## amorphous In-Zn mixed oxide with a molar In-to-Zn ratio of 1:1, In atom (neighbours O at 2.12, 2.13, 2.20 and 2.21 Å; nearest metal Zn at 3.02 Å; 1.86 Å from the defect) with the most spin in its sphere at an O vacancy (charge +1; the missing O was bonded to 2 In and 1 Zn; nearest metals In at 1.9 Å, In at 2.0 Å, Zn at 2.1 Å, Zn at 3.4 Å and Zn at 3.4 Å)
DFT (r2SCAN) results
remark: a learned potential made the glass; it may ionize in a larger cell; this form is never the stable one in HSE06
local s spin magnetization inside the PAW sphere: 0.096 electrons
p contribution to the atom's net spin in its projector augmented-wave (PAW) sphere: 0.067 electrons
net spin of d character in the atom's projector augmented-wave sphere: 0.002 electrons

## monoclinic ZrO2 [P21/c], S migration by the vacancy mechanism, path: the lowest for long-range travel within one plane, on O's site, paired with a vacancy of O, charge +2
hybrid DFT (HSE06) results
remark: a rival form or path lies close; not checked against measurements
lowest eigenvalue of the saddle-point elastic dipole tensor relative to the orientation-averaged ground state (positive for lattice expansion): 0.8 eV
middle eigenvalue of ΔP = P$_{saddle}$ − ⟨P$_{ground}$ state⟩, with ⟨ ⟩ the average over orientations (positive for lattice expansion): 6.6 eV
maximum eigenvalue of the elastic dipole difference P$_{saddle}$ − ⟨P$_{gs}$⟩, with ⟨ ⟩ the average over orientations (positive = expansive): 11.9 eV

## MoCl$_{5}$···CH$_{3}$CH(CH$_{3}$)OH reactant complex on the gas-phase protonolysis pathway to Mo(CH$_{3}$CH(CH$_{3}$)O)Cl$_{4}$ + HCl, doublet state
ωB97X-D3(BJ) results
molar entropy at 298 K and 1 bar referenced to the isolated reactants: -176.1 J/(mol K)
Σq_Hirshfeld (atoms of reactant 1): -0.19 e
net spin population on the first reactant fragment: 1.00

## SiH$_{2}$Cl* → SiHCl* + H* step on the Si-terminated IrSi(011) slab (axes b < a < c)
rev-vdW-DF2 results
remark: not checked against measurements
energy change of the surface reaction, each species adsorbed on its own: -0.24 eV

## cubic Au$_{4}$Al [P2$_{1}$3, No. 198], geometry optimized at the r²SCAN level
r²SCAN + spin-orbit coupling + Boltzmann transport with a constant relaxation time results
remark: the same calculation in r2SCAN missed its lab check on Hall coefficients for a constant mean free path; the mean Hall coefficient's sign depends on the scattering that is assumed
low-field Hall coefficient R$_{0}$ at T = 295 K: -3.96 ×10⁻¹⁰ m³/C

## loss of one H atom from adsorbed HCOOH to the Ru(0001) surface, leaving COOH* and H*
rev-vdW-DF2 results
r(C···H) of the scissile bond in the transition structure: 1.35 angstrom
transition-state imaginary-mode wavenumber with immobile slab atoms, sign dropped: 259 cm^-1
total net Bader charge of the adsorbed species in the TS geometry: -0.52 e
zero-point energy contribution to the forward activation barrier: -0.13 eV

## clean β-Si$_{3}$N$_{4}$(0001) slab, O atom (in C2H3O; bonded to C, and to Si of the surface) of reacted acetic acid (split into C2H3O (on N and Si) and OH (on Si)), adsorbed at a surface density of 0.67 × 10¹⁴ per cm²
PBEsol ΔSCF on r²SCAN+rVV10 geometries results
remark: not checked against measurements; the surface is metastable, as it has a lower form; other products may be lower; less sure, as electrons probably drifted into a level that the hole pulls down
chemical shift ΔE$_{b}$ of the oxygen 1s binding energy relative to oxygen bonded to carbon in AcOH vapour: 0.72 eV

## the reaction chain-C6* → 2 CCC* on Si-terminated C54-TiSi2(111), chain-C6: a chain of bare carbon atoms
rev-vdW-DF2 results
remark: this method missed its lab check; the surface itself rearranges; a much lower path may exist
E$_{a}$ from the adsorbed reactant: 1.70 eV

## 4H-SiC [P63mc], C on Si's site next to Si on C's site, 4H polytype, charge 0, Cs symmetry, local vibrational mode: the highest of 4
PBEsol at r²SCAN's lattice results
remark: may lie within the host's longitudinal optical band
vibrational frequency in the harmonic approximation: 953 cm^-1

## alpha-Al2O3 [R-3c], Mg on Al's site, in its lowest form at each charge
HSEsol results
remark: the supercell may bias an open shell's anisotropy; not checked against measurements
P$_{min}$ (q = 0), lowest principal value of the elastic dipole tensor P$_{ij}$ (P > 0 for expansion): 5.5 eV
intermediate eigenvalue of the elastic dipole tensor in charge state 0 (positive for lattice expansion): 9.6 eV
maximum eigenvalue of the elastic dipole tensor P$_{ij}$ for q = 0 (positive = expansive): 10.3 eV

## fcc Cu(111) / δ-Ni2Si(010) junction, bottom-up sequence, lattice matching 20:3 (surface cells), largest strain 2.3%, in-plane rotation of close-packed rows 1° per successive crystal
LAK + Landauer transport results
remark: the same calculation in r2SCAN missed its lab check on sharp joins of pure metals; an idealized interface; may not be converged
area-specific resistance: 0.982 fΩ m²
mean reflection coefficient for electrons arriving from the bottom Cu layer: 61.0 %
average reflection probability of electrons arriving from the overlying Ni$_{2}$Si: 24.4 %
area-normalised Landauer conductance, G/A: 0.4353 ×10¹⁵ S/m²

## C$_{2}$H$_{5}$NO$_{2}$(aq), singlet, protonated at amine N; ligand, in any protonation state: glycinate
B3LYP-D4/C-PCM with no outer waters results
largest harmonic vibrational wave number ν̃: 3501 cm^-1

## slab of Si$_{0.5}$Ge$_{0.5}$(100)-(2×1) with each dimer atom capped by a single H and HCl subsequently added at an areal density of 4.9 nm⁻², recoil ejection of SiCl3 from the surface, whole SiCl$_{3}$ group kicked along the outward surface normal, 1 Si–Ge bond to the surface, group's Si atom 1.18 Å below the topmost atom, 1.22 nm² cell, 0 K
RPBE on r²SCAN geometries results
remark: not checked against measurements
single-point removal energy of neutral SiCl$_{3}$ with no geometry optimization: 2.15 eV

## amorphous In-Ga mixed oxide with a molar In-to-Ga ratio of 1:5, O atom (bonded to 1 In and 2 Ga; 2.74 Å from the defect) at an O vacancy (charge +2; the missing O was bonded to 1 In and 3 Ga; nearest metals In at 2.0 Å, Ga at 2.2 Å, Ga at 2.4 Å, Ga at 2.8 Å and Ga at 3.3 Å)
LAK on r²SCAN geometries results
remark: such values missed their lab check; a learned potential made the glass; includes a lasting rearrangement of the glass
nuclear quadrupole coupling constant C_Q of ¹⁷O: 4.81 MHz

## Al–O bond cleavage by NH$_{3}$ in the aluminum silicate cluster model Al(OH)$_{2}$(H$_{2}$O)-OSi(OH)$_{3}$ in aqueous solution, 3 added explicit waters, c(etchant) = 1 mol/L, via initial addition of the new group to the metal
ωB97M-V/SMD//B3LYP-D4 results
remark: this method missed its lab check; includes the metal's uptake of water; the metal may hold too few waters; forms with a further bridge, which can be much lower, were left out
ΔG of the reactant complex vs. separated reactants (25 °C): -34.0 kJ mol⁻¹
ΔG of TS1 for Al-N bond formation at 25 °C with respect to the separate reactants: 11.3 kJ mol⁻¹
Gibbs free energy at 25 °C of intermediate Int1 (after the metal binds a new ligand other than water, before bond cleavage) referenced to the infinitely separated reactants: -13.8 kJ mol⁻¹
free energy at 25 °C of the second activated complex (2 hydrogen transfers) relative to the sum of the individual reactant free energies: 23.2 kJ mol⁻¹
Gibbs free energy of the second intermediate (bond intact, new non-water ligand on the metal) relative to the separated reactants at 25 °C: 5.4 kJ mol⁻¹
ΔG(TS3, Al–O cleavage) vs. separated reactants at 25 °C: 15.3 kJ mol⁻¹

## a-SiOCN containing 11 at.% H (Si$_{40}$O$_{40}$N$_{18}$C$_{10}$H$_{14}$ cell), one NO molecule, lowest-energy site in one cell, centered 2.82 Å from the nearest atom of the pristine glass, shortest contact O–H 2.72 Å
r²SCAN on r²SCAN+rVV10 geometries results
remark: not checked against measurements; the glass is a bond-switching model; the search can miss sites where the gas takes an electron or reacts
dissolution energy (referenced to the free gas, negative if favorable): -0.12 eV